[r²SCAN on HSE06 geometries] o-HfO2 (space group Pca21), Ti_{Hf}-H_{i} complex, charge 0, spin 1/2, about C1 symmetry, nucleus: H with 1 O at 0.97 Å, 1 Ti at 2.30 Å and 1 Hf at 2.43 Å, part of the defect, 2.3 Å from the atom with the most spin (remark: the electron may be partly the host's own): isotropic ¹H hyperfine coupling a = 4.22 MHz, axial ¹H hyperfine coupling b (A∥ = a + 2b) = 6.77 MHz, net spin on the atom (in its Voronoi cell) = 0.011 electrons
[HSE06] HfZrO4 (space group Pc), W_{Hf}-H_{i} complex, polar orthorhombic phase, Hf and Zr in alternate (001) planes, charge -1, spin 1, about C1 symmetry, nucleus: H with 1 W at 1.70 Å and 1 Zr at 2.03 Å, part of the defect, 1.7 Å from the atom with the most spin: isotropic ¹H hyperfine coupling a = -35.3 MHz, axial ¹H hyperfine coupling b (A∥ = a + 2b) = 10.2 MHz, net spin on the atom (in its Voronoi cell) = 0.073 electrons, net s spin on the atom (in its PAW sphere) = -0.018 electrons, net p spin on the atom (in its PAW sphere) = 0.003 electrons
[DD-PBE0 on HSE06 geometries] A-type La2O3, Sr_{La}-H_{i} complex, charge -1, spin 1/2, about Cs symmetry, nucleus: H with 6 O at 2.46 to 2.53 Å, 5 La at 2.70 to 2.79 Å and 1 Sr at 2.71 Å, part of the defect and with the most spin (remark: this charge is never the stable one): isotropic ¹H hyperfine coupling a = 1145 MHz, axial ¹H hyperfine coupling b (A∥ = a + 2b) = 2.34 MHz, net spin on the atom (in its Voronoi cell) = 0.649 electrons
[HSE06] cubic Y2O3 (space group Ia-3), H_{i}-H_{i} complex, charge +1, spin 1/2, about C1 symmetry, nucleus: H with 6 O at 2.33 to 2.59 Å and 4 Y at 2.40 to 2.46 Å, part of the defect and with the most spin (remark: this charge is never the stable one): isotropic ¹H hyperfine coupling a = 1097 MHz, axial ¹H hyperfine coupling b (A∥ = a + 2b) = 0.77 MHz, net spin on the atom (in its Voronoi cell) = 0.603 electrons, net s spin on the atom (in its PAW sphere) = 0.293 electrons
[DD-PBE0 on HSE06 geometries] HfSiO4 (space group I41/amd), Al on Si's site next to interstitial H, charge +1, spin 1/2, about C1 symmetry, nucleus: H with 1 O at 0.98 Å and 1 Hf at 2.51 Å, part of the defect, 2.52 Å from the atom with the most spin: isotropic ¹H hyperfine coupling a = 0.47 MHz, axial ¹H hyperfine coupling b (A∥ = a + 2b) = 3.87 MHz, net spin on the atom (in its Voronoi cell) = 0.000 electrons
[HSE06] zinc-blende GaP, v_{P}-H_{i} complex, charge -1, spin 1/2, about Cs symmetry, nucleus: H with 1 Ga at 1.59 Å, part of the defect, 2.29 Å from the atom with the most spin: isotropic ¹H hyperfine coupling a = -21.0 MHz, axial ¹H hyperfine coupling b (A∥ = a + 2b) = 8.41 MHz, net spin on the atom (in its Voronoi cell) = 0.087 electrons, net s spin on the atom (in its PAW sphere) = -0.005 electrons, net p spin on the atom (in its PAW sphere) = 0.003 electrons
[r²SCAN on HSE06 geometries] monoclinic ZrO2, Nb_{Zr}-H_{i} complex, charge +1, spin 1/2, about C1 symmetry, nucleus: H with 1 O at 0.98 Å and 1 Nb at 2.34 Å, part of the defect, 2.34 Å from the atom with the most spin: isotropic ¹H hyperfine coupling a = 17.5 MHz, axial ¹H hyperfine coupling b (A∥ = a + 2b) = 5.16 MHz, net spin on the atom (in its Voronoi cell) = 0.017 electrons
[DD-PBE0 on HSE06 geometries] diamond (C), S_{C}-H_{i} complex, charge 0, spin 1/2, about Cs symmetry, nucleus: H with 1 S at 1.28 Å, part of the defect, 1.28 Å from the atom with the most spin: isotropic ¹H hyperfine coupling a = -6.27 MHz, axial ¹H hyperfine coupling b (A∥ = a + 2b) = 5.28 MHz, net spin on the atom (in its Voronoi cell) = 0.017 electrons
[DD-PBE0 on HSE06 geometries] θ-Al2O3 (space group C2/m), interstitial H next to interstitial H, charge +1, spin 1/2, about C1 symmetry, nucleus: H with 1 O at 1.55 Å, part of the defect and with the most spin (remark: this charge is never the stable one): isotropic ¹H hyperfine coupling a = 1007 MHz, axial ¹H hyperfine coupling b (A∥ = a + 2b) = 7.62 MHz, net spin on the atom (in its Voronoi cell) = 0.561 electrons
[HSE06] diamond-cubic Ge (space group Fd-3m), H_{i}, at the measured lattice, charge 0, spin 1/2, about D3d symmetry, nucleus: H with 2 Ge at 1.67 to 1.68 Å, part of the defect, 1.67 Å from the atom with the most spin (remark: this charge is never the stable one; probably depends on the cell's size): isotropic ¹H hyperfine coupling a = -46.5 MHz, axial ¹H hyperfine coupling b (A∥ = a + 2b) = 12.6 MHz, net spin on the atom (in its Voronoi cell) = 0.080 electrons, net s spin on the atom (in its PAW sphere) = -0.011 electrons, net p spin on the atom (in its PAW sphere) = 0.007 electrons